First-principles data

crystal	space group	case	theory	remark	result
TiSn2SiS6	P-1	no spin	r2SCAN+rVV10	-	mass density 3.63 g/cm^3; crystal binding energy relative to isolated atoms 4.38 eV per atom; density of states at the Fermi energy 0.209 per eV per atom
Ca2MnNbO6	P1	-	r²SCAN	-	mass density 4.62 g/cm^3; E_hull (compound itself excluded from the hull) 13 meV per atom; crystal binding energy relative to isolated atoms 6.04 eV per atom
hexagonal Ge2Sb2Te5	-	-	rev-vdW-DF2	-	atomic volume 31 Å3/atom
GeTaN3	Cc	-	r²SCAN	-	atomic volume 16 Å3/atom
Zn3MoO6	P31m	-	HSE	-	theoretical minimum direct band gap 4.45 eV
Ti9SnSi2C6	R3m	-	r²SCAN	-	mass density 5.03 g/cm^3; crystal binding energy relative to isolated atoms 6.49 eV per atom; density of states at the Fermi energy 0.329 per eV per atom
MoN12	R-3	-	r²SCAN	-	formation energy per atom 0.0 eV per atom
Sr3Y2Sb4	Pmc21	-	r2SCAN+rVV10	-	net spin moment 0.0 μB per atom
PrEuTiO4	P21/c	-	r2SCAN+U	4f moments left out	net spin moment 0.0 μB per atom
NaV2O4	Cmcm	-	HSE	-	theoretical band gap E_g 1.1 eV
ZnFeMoO4	Imma	-	r2SCAN+U	-	net spin moment 0.0 μB per atom
CaPd5C3	P-3	-	r²SCAN	-	formation energy per atom -0.2 eV per atom
TcOsSb4	P2/m	-	r²SCAN	-	maximum magnetic moment on an individual atom 0.77 μB; saturation magnetic polarisation J_s 0.09 T; absolute value of the spin polarization at E_F 96 %; lowest energy among non-FM spin configurations, referenced to FM 17 meV per magnetic atom
Ta3Fe2Si	Cmcm	-	r²SCAN	the magnetic order is undecided	net spin moment 0.0 μB per atom
FePdSi	Pnma	(111) surface	r²SCAN	-	work function 4.3 eV
1T-TiSe2	P-3m1	-	the filling of voids (a learned potential's choice of filling)	-	magnesium uptake in atoms per formula unit 1
NaGa2Cr2O4	P-3m1	-	r2SCAN+U	-	atomic volume 12 Å3/atom
Ba3TiN3	P6_3/m	-	r²SCAN	-	formation energy per atom -1.0 eV per atom
NaLi4Sc6Cr3O6(CO3)10	P-3	-	r²SCAN	-	bulk elastic modulus 70 GPa
ZnPdScF7	P2_1/c	-	r²SCAN	-	atomic volume 12 Å3/atom
NaAuF2	R-3m	-	r²SCAN	-	E_hull (compound itself excluded from the hull) 51 meV per atom
Ca3Co2O5	C2/m	-	r2SCAN+U	-	theoretical band gap E_g 3.3 eV
Mn20Al3C6	C2	-	r²SCAN	-	atomic volume 11 Å3/atom
T2-MgAl2C2	P-3m1	-	diffusion Monte Carlo on cohesion (with LDA's fixed nodes, against r2SCAN)	-	cohesive energy correction ΔE_coh from diffusion quantum Monte Carlo -0.08 eV per atom